Simulation summary

crystal & case & theory & remark & result \\
\hline
W(NtBu)2(NMe2)2 adsorbed on α-quartz SiO2(0001) with 9.7 geminal silanols per nm² & molecularly adsorbed at 0.70 per nm² & r2SCAN+rVV10 & at best metastable, as a reacted form is lower in r2SCAN+rVV10 & surface distortion energy 0.31 eV; energy cost of distorting the adsorbate from its free geometry to its adsorbed geometry 0.17 eV; interaction energy between the deformed adsorbate and the deformed surface -1.34 eV; E$_{ads}$,nl (nonlocal dispersion part of the adsorption energy) -0.62 eV \\
MeNH2 adsorbed on TiN(111), with a full layer of NH in the places of the next N & coverage 1.08 per nm², intact & r2SCAN+rVV10 & an idealized termination & surface distortion energy 0.03 eV; energy cost of distorting the adsorbate from its free geometry to its adsorbed geometry 0.00 eV; interaction energy between the deformed adsorbate and the deformed surface -0.36 eV; E$_{ads}$,nl (nonlocal dispersion part of the adsorption energy) -0.18 eV \\
CO2 adsorbed on bare monoclinic ZrO2(-111) & coverage 0.75 per nm², intact & r2SCAN+rVV10 & - & surface distortion energy 1.84 eV; energy cost of distorting the adsorbate from its free geometry to its adsorbed geometry 2.79 eV; interaction energy between the deformed adsorbate and the deformed surface -6.02 eV; E$_{ads}$,nl (nonlocal dispersion part of the adsorption energy) -0.27 eV; adsorption ΔZPE 0.07 eV; harmonic wavenumber of the highest-frequency adsorbate mode 1560 1/cm \\
hexafluorobutadiene adsorbed on bare Ir(111) & molecularly adsorbed at 0.98 per nm² & r2SCAN+rVV10 & - & surface distortion energy 0.21 eV; energy cost of distorting the adsorbate from its free geometry to its adsorbed geometry 7.00 eV; interaction energy between the deformed adsorbate and the deformed surface -10.76 eV; E$_{ads}$,nl (nonlocal dispersion part of the adsorption energy) -0.78 eV \\
SiH$_{2}$Cl$_{2}$ adsorbate on OH/NH-terminated β-Si$_{3}$N$_{4}$(0001) (6.0 OH nm⁻², 6.0 NH nm⁻²) & molecularly adsorbed at 0.67 per nm² & r2SCAN+rVV10 & the surface is metastable, as it has a lower form & surface distortion energy 0.01 eV; energy cost of distorting the adsorbate from its free geometry to its adsorbed geometry 0.01 eV; interaction energy between the deformed adsorbate and the deformed surface -0.44 eV; E$_{ads}$,nl (nonlocal dispersion part of the adsorption energy) -0.28 eV; adsorption ΔZPE 0.03 eV; harmonic wavenumber of the highest-frequency adsorbate mode 2284 1/cm \\
HfCl$_{4}$ on the hydroxylated (111) surface of cubic bixbyite In$_{2}$O$_{3}$, 3.4 bridging OH nm⁻² & molecularly adsorbed at 0.56 per nm² & r2SCAN+rVV10 & at best metastable, as a reacted form is lower in r2SCAN+rVV10; a bond of the surface opens & surface distortion energy 2.85 eV; energy cost of distorting the adsorbate from its free geometry to its adsorbed geometry 2.23 eV; interaction energy between the deformed adsorbate and the deformed surface -8.17 eV; E$_{ads}$,nl (nonlocal dispersion part of the adsorption energy) -0.59 eV; adsorption ΔZPE 0.02 eV; harmonic wavenumber of the highest-frequency adsorbate mode 337 1/cm \\
atomic H adsorbed on a free monolayer of MoS2, with one top S in 16 missing & coverage 0.72 per nm² & r2SCAN+rVV10 & - & surface distortion energy 0.08 eV; interaction energy between the deformed adsorbate and the deformed surface -2.78 eV; E$_{ads}$,nl (nonlocal dispersion part of the adsorption energy) -0.04 eV; adsorption ΔZPE 0.15 eV; harmonic wavenumber of the highest-frequency adsorbate mode 1097 1/cm \\
SiH$_{3}$Cl adsorbed on hydroxylated α-Al$_{2}$O$_{3}$(0001) with 15.3 × 10¹⁴ bridging OH per cm² & molecularly adsorbed at 0.73 per nm² & r2SCAN+rVV10 & - & surface distortion energy 0.04 eV; energy cost of distorting the adsorbate from its free geometry to its adsorbed geometry 0.08 eV; interaction energy between the deformed adsorbate and the deformed surface -0.57 eV; E$_{ads}$,nl (nonlocal dispersion part of the adsorption energy) -0.19 eV; adsorption ΔZPE 0.04 eV; harmonic wavenumber of the highest-frequency adsorbate mode 2281 1/cm \\
CH$_{2}$F$_{2}$ adsorbed on the hydrogen-terminated Si$_{0.5}$Ge$_{0.5}$(100) surface with a (2×1) dimer reconstruction and a single H on each dimer atom & molecularly adsorbed at 0.82 per nm² & r2SCAN+rVV10 & one random arrangement of the alloy & surface distortion energy 0.00 eV; energy cost of distorting the adsorbate from its free geometry to its adsorbed geometry 0.00 eV; interaction energy between the deformed adsorbate and the deformed surface -0.22 eV; E$_{ads}$,nl (nonlocal dispersion part of the adsorption energy) -0.14 eV; adsorption ΔZPE 0.02 eV; harmonic wavenumber of the highest-frequency adsorbate mode 3111 1/cm \\
Si(nPr)Cl3 adsorbed on bare W(110) & molecularly adsorbed at 0.88 per nm² & r2SCAN+rVV10 & at best metastable, as a reacted form is lower in r2SCAN+rVV10 & surface distortion energy 0.08 eV; energy cost of distorting the adsorbate from its free geometry to its adsorbed geometry 0.06 eV; interaction energy between the deformed adsorbate and the deformed surface -1.12 eV; E$_{ads}$,nl (nonlocal dispersion part of the adsorption energy) -0.66 eV \\
atomic N adsorbed on a free sheet of graphene & areal density of adsorbates: 0.77 nm⁻² & r2SCAN+rVV10 & - & surface distortion energy 1.02 eV; interaction energy between the deformed adsorbate and the deformed surface -1.43 eV; E$_{ads}$,nl (nonlocal dispersion part of the adsorption energy) -0.08 eV; adsorption ΔZPE 0.10 eV; harmonic wavenumber of the highest-frequency adsorbate mode 1258 1/cm \\
Hf(NEt2)4 adsorbed on Si(100)-(2×1), with one OH and one H on each dimer, and every OH on the same side of the row & molecularly adsorbed at 0.42 per nm² & r2SCAN+rVV10 & at best metastable, as a reacted form is lower in r2SCAN+rVV10 & surface distortion energy 0.20 eV; energy cost of distorting the adsorbate from its free geometry to its adsorbed geometry 0.14 eV; interaction energy between the deformed adsorbate and the deformed surface -1.40 eV; E$_{ads}$,nl (nonlocal dispersion part of the adsorption energy) -0.73 eV \\